{"formula": "low-density amorphous InGaZnO₄ (5.24 g/cm³)", "case": "O atom (bonded to 1 In and 2 Ga; 3.50 Å from the defect) at interstitial H (charge -1; as H on metal; nearest metals Ga at 1.6 Å, Ga at 2.5 Å, In at 2.7 Å, Ga at 3.2 Å and Ga at 3.8 Å)", "xc": "r²SCAN", "remark": "such values missed their lab check; a learned potential made the glass; usually not the lowest form at this charge", "C_Q (e²qQ/h) of ¹⁷O [MHz]": 5.12, "η (EFG)": 0.19}